First-principles data

ordered Hf₀.₅Ti₂.₅Si₂ (P4/m)
functional: PET-OMat-S (machine-learned potential)
ΔH_f: -0.75 eV per atom

Sn4Si3Ge (P3m1), -0.75% biaxial strain in the (0001) plane
functional: r2SCAN
strain energy: 1.548 meV/atom
mean biaxial stress (tension positive): -1.143 GPa

Sc2Si4O11 (P-1)
functional: LDA
remark: doubtful: it includes the strain energy of another functional's geometry
ΔH_f: -3.29 eV per atom

ordered Hf₀.₅Zr₀.₅Al₂ (F4̄3m)
functional: PBEsol
volume: 17.2 A^3/atom